Formula; System; Theory; Remark; Standard ΔG at 25 °C [kJ mol⁻¹]
aqueous conversion of [MoO2(C3H4O3)(OH)(H2O)]⁻ (distorted octahedral, singlet, ligand bound by 1 alcohol O and 1 carboxyl O) to [MoO2(C3H5O3)(OH)2]⁻ (octahedral, singlet, ligand bound by 1 alcohol OH and 1 carboxyl O, protonated at coordinated alcohol O); "balanced by liquid water; ligand, in any protonation state: L-lactate"; ωB97M-V/SMD//B3LYP-D4 with no outer waters; not checked against measurements; 28.0
aqueous conversion of [Fe(C2H3O3)(H2O)4]²⁺ (octahedral, sextet, ligand bound by 1 alcohol O and 1 carboxyl O, protonated at carboxyl O) to [Fe(C2H3O3)(H2O)5]²⁺ (octahedral, sextet, ligand bound by 1 alcohol O, protonated at carboxyl O); "balanced by liquid water; ligand, in any protonation state: glycolate"; r2SCAN-D4/SMD//B3LYP-D4 with no outer waters; not checked against measurements; 8.8
aqueous conversion of [Sn(HO2)(OH)4(H2O)]⁻ (octahedral, singlet, ligand bound by 1 O, protonated at O) to [Sn(H2O2)(OH)5]⁻ (octahedral, singlet, ligand bound by 1 OH, protonated at O and coordinated O); "balanced by liquid water; ligand, in any protonation state: peroxide"; ωB97M-V/SMD//B3LYP-D4 with 12 explicit outer waters and a learned potential's vibrations; "not checked against measurements; unsure by about 10 kJ/mol"; 9.0
aqueous conversion of [Zn(C2H3N4)(H2O)5]⁺ (octahedral, singlet, ligand bound by 1 ring N) to [Zn(C2H4N4)(OH)(H2O)3]⁺ (trigonal bipyramidal, singlet, ligand bound by 1 ring N, protonated at ring N); "balanced by liquid water; ligand, in any protonation state: 3-amino-1,2,4-triazole"; LC-ωPBE-D3(BJ)/SMD//B3LYP-D4 with no outer waters; not checked against measurements; -21.4
aqueous conversion of [Ce(HO2)2(H2O)5]⁺ (square antiprismatic, doublet, ligand bound by 2 O and 1 OH, protonated at O and coordinated O) to [Ce(HO2)2(H2O)4]⁺ (square antiprismatic, doublet, ligand bound by 2 O and 2 OH, protonated at coordinated O ×2); "balanced by liquid water; ligand, in any protonation state: peroxide"; ωB97M-V/SMD//B3LYP-D4 with 12 explicit outer waters and a learned potential's vibrations; "not checked against measurements; unsure by about 10 kJ/mol"; 2.0
aqueous conversion of [CdCl2(OH)(H2O)2]⁻ (trigonal bipyramidal, singlet) to [CdCl2(OH)(H2O)]⁻ (tetrahedral, singlet); stoichiometry completed with H₂O(l); r2SCAN-D4/SMD//B3LYP-D4 with no outer waters; not checked against measurements; 0.8
aqueous conversion of [Bi(C6H5N3)(H2O)8]³⁺ (tricapped trigonal prismatic, singlet, ligand bound by 1 ring N, protonated at ring N) to [Bi(C6H5N3)(H2O)7]³⁺ (square antiprismatic, singlet, ligand bound by 1 ring N, protonated at ring N); "balanced by liquid water; ligand, in any protonation state: benzotriazole"; ωB97M-V/SMD//B3LYP-D4 with no outer waters; not checked against measurements; -3.1
aqueous conversion of [Sc(HO2)(H2O)5]²⁺ (distorted pentagonal bipyramidal, singlet, ligand bound by 1 O and 1 OH, protonated at coordinated O) to [Sc(HO2)(H2O)6]²⁺ (dodecahedral, singlet, ligand bound by 1 O and 1 OH, protonated at coordinated O); "balanced by liquid water; ligand, in any protonation state: peroxide"; PBE0-D3(BJ)/SMD//B3LYP-D4 with no outer waters; not checked against measurements; 19.3
the aqueous conversion of [Hf(C6H5O7)(OH)3]²⁻ (distorted octahedral, singlet, ligand bound by 1 alcohol OH and 2 carboxyl O, protonated at coordinated alcohol O) to [Hf(C6H5O7)(OH)3]²⁻ (octahedral, singlet, ligand bound by 1 alcohol O and 2 carboxyl O, protonated at carboxyl O); ligand, in any protonation state: citrate; r2SCAN-D4/SMD//B3LYP-D4 with no outer waters; not checked against measurements; -0.3
the aqueous conversion of [MoO2(C6H5O7)(OH)]²⁻ (distorted octahedral, singlet, ligand bound by 1 alcohol O and 2 carboxyl O, protonated at carboxyl O) to [MoO2(C6H5O7)(OH)(H2O)]²⁻ (octahedral, singlet, ligand bound by 1 alcohol O and 1 carboxyl O, protonated at carboxyl O); "balanced by liquid water; ligand, in any protonation state: citrate"; r2SCAN-D4/SMD//B3LYP-D4 with no outer waters; not checked against measurements; 32.6
aqueous conversion of [CrO2(O2)(OH)]⁻ (roughly trigonal bipyramidal, singlet, ligand bound by 2 O) to [CrO3(HO2)]⁻ (tetrahedral, singlet, ligand bound by 1 O, protonated at O); "balanced by liquid water; ligand, in any protonation state: peroxide"; LC-ωPBE-D3(BJ)/SMD//B3LYP-D4 with no outer waters; not checked against measurements; 11.6
aqueous conversion of [Bi(NH3)6(H2O)]³⁺ (capped octahedral, singlet) to [Bi(NH3)6]³⁺ (octahedral, singlet); stoichiometry completed with H₂O(l); PBE0-D3(BJ)/SMD//B3LYP-D4 with no outer waters; not checked against measurements; -0.2
aqueous conversion of [InF(H2O)5]²⁺ (octahedral, singlet) to [InF(H2O)7]²⁺ (dodecahedral, singlet); stoichiometry completed with H₂O(l); PBE0-D3(BJ)/SMD//B3LYP-D4 with no outer waters; not checked against measurements; 45.5
aqueous conversion of [Al(C3H2O4)(OH)(H2O)3] (octahedral, singlet, ligand bound by 2 carboxyl O) to [Al(C3H2O4)(OH)(H2O)2] (trigonal bipyramidal, singlet, ligand bound by 2 carboxyl O); "balanced by liquid water; ligand, in any protonation state: malonate"; LC-ωPBE-D3(BJ)/SMD//B3LYP-D4 with no outer waters; not checked against measurements; 4.8
aqueous conversion of [Zn(HCO3)(OH)(H2O)3] (trigonal bipyramidal, singlet, ligand bound by 1 O, protonated at O) to [Zn(HCO3)(OH)(H2O)2] (tetrahedral, singlet, ligand bound by 1 O, protonated at O); "balanced by liquid water; ligand, in any protonation state: carbonate"; r2SCAN-D4/SMD//B3LYP-D4 with no outer waters; not checked against measurements; 0.7
aqueous conversion of [Zn(C2H8N2)2(H2O)2]²⁺ (octahedral, singlet, ligand bound by 4 amine N) to [Zn(C2H8N2)2]²⁺ (tetrahedral, singlet, ligand bound by 4 amine N); "balanced by liquid water; ligand, in any protonation state: ethylenediamine"; ωB97M-V/SMD//B3LYP-D4 with no outer waters; not checked against measurements; -8.8
aqueous conversion of [Cu(C3H4N2)2]⁺ (linear, singlet, ligand bound by 2 ring N, protonated at ring N ×2) to [Cu(C3H4N2)2(H2O)]⁺ (trigonal planar, singlet, ligand bound by 2 ring N, protonated at ring N ×2); "balanced by liquid water; ligand, in any protonation state: pyrazole"; ωB97M-V/SMD//B3LYP-D4 with 12 explicit outer waters and a learned potential's vibrations; "not checked against measurements; unsure by about 10 kJ/mol"; 7.0
aqueous conversion of [Al(C6H6O7)(H2O)3]⁺ (octahedral, singlet, ligand bound by 1 alcohol OH and 2 carboxyl O, protonated at carboxyl O and coordinated alcohol O) to [Al(C6H7O7)(OH)(H2O)4]⁺ (octahedral, singlet, ligand bound by 1 carboxyl O, protonated at alcohol O and carboxyl O ×2); "balanced by liquid water; ligand, in any protonation state: citrate"; ωB97M-V/SMD//B3LYP-D4 with no outer waters; not checked against measurements; 42.7
aqueous conversion of [ReO2(O2)(OH)(H2O)] (roughly octahedral, singlet, ligand bound by 2 O) to [ReO3(HO2)] (tetrahedral, singlet, ligand bound by 1 O, protonated at O); "balanced by liquid water; ligand, in any protonation state: peroxide"; PBE0-D3(BJ)/SMD//B3LYP-D4 with no outer waters; not checked against measurements; -10.8
aqueous conversion of [BiF(H2O)7]²⁺ (dodecahedral, singlet) to [BiF(H2O)6]²⁺ (pentagonal bipyramidal, singlet); stoichiometry completed with H₂O(l); ωB97M-V/SMD//B3LYP-D4 with no outer waters; not checked against measurements; 8.3
the aqueous conversion of [Zn(C6H4N3)(H2O)5]⁺ (octahedral, singlet, ligand bound by 1 ring N) to [Zn(C6H4N3)(H2O)4]⁺ (trigonal bipyramidal, singlet, ligand bound by 1 ring N); "balanced by liquid water; ligand, in any protonation state: benzotriazole"; PBE0-D3(BJ)/SMD//B3LYP-D4 with no outer waters; not checked against measurements; 0.9
aqueous conversion of [TiO(C2H5NO2)(H2O)4]²⁺ (distorted octahedral, singlet, ligand bound by 1 carboxyl O, protonated at amine N) to [Ti(C2H5NO2)(OH)2(H2O)3]²⁺ (octahedral, singlet, ligand bound by 1 carboxyl O, protonated at amine N); "balanced by liquid water; ligand, in any protonation state: glycinate"; r2SCAN-D4/SMD//B3LYP-D4 with no outer waters; not checked against measurements; -20.1
aqueous conversion of [ScCl(OH)(H2O)4]⁺ (octahedral, singlet) to [ScCl(OH)(H2O)5]⁺ (pentagonal bipyramidal, singlet); stoichiometry completed with H₂O(l); PBE0-D3(BJ)/SMD//B3LYP-D4 with no outer waters; not checked against measurements; 21.6
aqueous conversion of [Fe(CH2O2)(OH)(H2O)4]²⁺ (octahedral, sextet, ligand bound by 1 carboxyl O, protonated at carboxyl O) to [Fe(CHO2)(H2O)5]²⁺ (octahedral, sextet, ligand bound by 1 carboxyl O); "balanced by liquid water; ligand, in any protonation state: formate"; LC-ωPBE-D3(BJ)/SMD//B3LYP-D4 with no outer waters; not checked against measurements; -1.8